First-principles data

We ran r2SCAN on TaCu$_{2}$RbTe$_{4}$ [Ama2, No. 40] and found that its r2SCAN band gap before spin-orbit correction is 1.37 eV.
When SrAg(CO3)2 [C2/c] is calculated with r²SCAN shifted to the HSE06 gap, the refractive index at 589 nm normal to the ab plane is 0.70, the refractive index at 589 nm for light polarized along b is 1.67 and the a-axis refractive index at 589 nm is 2.06.